Task: estimate the ωB97M-V//ωB97X-D3(BJ) result for the gas-phase dissociative electron attachment e⁻ + La(NH2)(OiPr)2 → La(OiPr)2⁻ + NH2 (remark: not checked against measurements).
Answer: thermochemical threshold energy at 0 K 3.26 eV

Q: What does RPA@PBEsol on r2SCAN+rVV10 geometries give for a van der Waals heterobilayer of CdCl2 on HfSe2, antiparallel, with an interlayer shift halfway between AbC AcB and AbC BaC stacking (stacking sequence read from the bottom up, capital letters denote anions, lattice-matched by strain) (remark: not checked against measurements; sensitive to the layer spacing, which this method didn't relax)?
A: The energy relative to AbC AcB stacking is 13.89 meV per unit cell.

Task: estimate the r²SCAN result for Hf0.5Zr0.5O2 with the monoclinic P21/c structure, Ba acceptors on 6.25% of the cation sublattice, O-site vacancies (3.12%) providing charge compensation (epitaxially strained to the (111) plane of the polar phase at 0% biaxial strain, in its own lowest-energy orientation, single Hf15Zr15Ba2O62 SQS) (remark: not checked against measurements).
Answer: energy relative to the polar Pca21 film 50.7 meV per formula unit

Q: What does PBEsol + non-self-consistent spin-orbit coupling on rescaled r2SCAN geometries give for an unsupported 4.09-nm-thick nanosheet with (110) faces, made of tetragonal WSi2 (space group I4/mmm) (conduction along [1-10] at 300 K, 18 atomic planes thick) (remark: not checked against measurements)?
A: The ballistic conductance per width (Fermi level shifted by -0.2 eV) is 11.7 G₀/nm, the ballistic conductance per width (Fermi level shifted by -0.1 eV) is 10.6 G₀/nm, the ballistic conductance per width (Fermi level shifted by +0.1 eV) is 12.4 G₀/nm and the ballistic conductance per width (Fermi level shifted by +0.2 eV) is 12.1 G₀/nm.

Q: What does HSE06 give for interstitial oxygen near the interface between Al2O3 and Si(001) (5.2 Å into the amorphous Al2O3 from interface 2, the lower (001) face of Si against Al2O3, bonded to 2 Al + 1 O at charge 0, bonded to 3 Al at charge -2) (remark: one site in one model; shallow levels aren't counted; its depth differs with its charge)?
A: The stable charge across the gap of Si is -2 e.

Q: What does HSE06 give for the Y_Al–Cl_O complex in sapphire (Al2O3) (charge +2, spin 1/2, about C1 symmetry, nucleus: Al with 6 O at 1.84 to 1.98 Å, 1.87 Å from the atom with the most spin)?
A: The quadrupole coupling eQVzz/h of ²⁷Al is -1.90 MHz, the field-gradient asymmetry η is 0.40, the net spin on the atom (in its Voronoi cell) is -0.007 electrons, the net s spin on the atom (in its PAW sphere) is -0.002 electrons, the net p spin on the atom (in its PAW sphere) is -0.004 electrons and the net d spin on the atom (in its PAW sphere) is -0.001 electrons.

Task: estimate the r²SCAN result for the S_P–Be_In complex in cubic InP (space group F-43m) (charge 0, atom: S with 1 Be at 2.36 Å and 3 In at 2.64 Å, part of the defect).
Answer: Bader charge of S (ground state) -1.00 e

Q: What does HSE06 give for migration of the Pt interstitial in cubic Y2O3 (space group Ia-3) (path: the lowest for long-range travel, charge +2) (remark: a rival form or path lies close; not checked against measurements)?
A: The lowest principal value of the saddle's elastic dipole less the ground state's orientation average (positive if it expands the crystal) is -16.2 eV, the middle principal value of the saddle's elastic dipole less the ground state's orientation average (positive if it expands the crystal) is -2.3 eV and the highest principal value of the saddle's elastic dipole less the ground state's orientation average (positive if it expands the crystal) is 7.9 eV.

Q: What does r²SCAN give for an In atom (bonded to 5 O; 3.30 Å from the defect) at an O vacancy holding one H (charge +1; as H on metal; the missing O was bonded to 1 In, 1 Ga and 1 Zn; nearest metals Ga at 1.7 Å, In at 2.3 Å, Zn at 2.4 Å, In at 3.3 Å and Zn at 3.3 Å) in amorphous In-Ga-Zn-O (In:Ga:Zn = 2:1:2) (remark: such values missed their lab check, which had only other elements; a learned potential made the glass)?
A: The quadrupole coupling C_Q of ¹¹⁵In is -126 MHz and the field-gradient asymmetry η is 0.75.

Task: estimate the r²SCAN result for an O atom (bonded to 1 In and 2 Ga; 3.12 Å from the defect) at interstitial H (charge +1; as a hydroxyl; nearest metals Ga at 2.4 Å, Ga at 2.7 Å, Ga at 2.7 Å, Ga at 3.4 Å and In at 3.5 Å) in amorphous In-Ga-Zn oxide (In:Ga:Zn = 2:3:1) (remark: not checked against measurements; a learned potential made the glass; without the cell's charged background, about 0.2 eV higher per unit of positive charge; with the core hole its sign may differ).
Answer: initial-state O 1s binding-energy shift (relative to its element's mean in the defect-free film) -0.62 eV and initial-state O 1s binding-energy shift (relative to the same atom without the defect) -0.01 eV

Task: estimate the PBEsol result for a cluster of 6 rhenium atoms on the bare (001) face of C54 TiSi2 (without surface reaction) (remark: the same calculation in r2SCAN+rVV10 missed its lab check; rests on an intact structure that is metastable against reacting with the surface; the thin slab distorts; the surface is metastable, as it has a lower form).
Answer: energy of the heaped or upright form less the flat-lying form 0.09 eV

Task: estimate the PBEsol on HSE06 geometries result for the Zn_In–N_O complex in bixbyite In2O3 (space group Ia-3) (charge -1, spin 1/2, on the In site with 6 O at a mean 2.19 Å, about C1 symmetry, nucleus: Zn with 5 O at 2.01 to 2.22 Å, part of the defect, 2.63 Å from the atom with the most spin) (remark: the sign means little, as η is near 1).
Answer: quadrupole coupling eQVzz/h of ⁶⁷Zn 10.6 MHz

Task: estimate the r²SCAN result for the recoil ejection of GeCl from the surface of 2×1-reconstructed Si0.5Ge0.5(100) with one H on each dimer atom, modified by H-to-Cl replacement at 6.5 per nm² (COM kick to GeCl along the outward normal, 3 Ge-Si bonds to slab, group's Ge at depth 2.09 Å from topmost atom, A_cell = 1.22 nm², T = 0 K).
Answer: mean length of its Ge-Si bonds to the surface (before the kick) 2.42 Å, Ge-Cl bond length within the group (before the kick) 2.17 Å and total Bader charge of the group (before the kick) -0.30 e

Task: estimate the harmonic transition-state theory on optB88-vdW//rev-vdW-DF2 result for H atom transfer from adsorbed PH3 to the Al-terminated Ni2Al3(10-11) surface, leaving PH2* (remark: the same calculation in rev-vdW-DF2 missed its lab check on barriers).
Answer: log10 of the forward rate constant in s⁻¹ (200 °C) 9.2, log10 of the forward rate constant in s⁻¹ (300 °C) 9.7, log10 of the forward rate constant in s⁻¹ (400 °C) 10.1, log10 of the backward rate constant in s⁻¹ (300 °C, per site at unit coverages) -0.2 and log10 of the reaction probability per collision from the gas (300 °C) -0.1

Task: estimate the PBEsol result for the band of the N-H stretch of hydrogen-bonded NH2 bonded to Si (one mode per cell) at the reacting site before the step N-HfCl(NH2)2* + NH3 → N-Hf(NH2)3* + HCl (earlier: HfCl4 binds at N-H and loses Cl as HCl, then NH3 replaces the grafted group's Cl with NH2, releasing HCl (twice)) on β-Si3N4(0001) with 6.0 NH2 and 6.0 NH per nm² (1.5 nm² cell) (remark: not checked against measurements).
Answer: infrared intensity (per cell, field normal to the surface) 43 km/mol

Task: estimate the r²SCAN result for C on N's site with added H near the interface of Al2O3 on GaN(0001) (6.1 Å into the GaN from its (000-1) nitrogen-face interface with Al2O3 (interface 2)) (remark: one site in one model; this method missed its lab check).
Answer: C-H bond length (charge state 0) 1.095 Å, harmonic C-H stretch wavenumber (charge state 0) 3013 cm-1, anharmonic C-H stretch wavenumber (charge state 0) 2880 cm-1, harmonic C-D stretch wavenumber (charge state 0) 2212 cm-1 and anharmonic C-D stretch wavenumber (charge state 0) 2140 cm-1